Calculated properties

LaF3(0001), ligand transfer F* + Al(CH3)2(OCH3) → OCH3* + AlF(CH3)2, which hands OCH3 to a top La atom (originally bonded to 9 F), 1.33 nm² cell / r2SCAN+rVV10 (remark: other bonds change too) / d_O-La (new bond, product) 2.49 Å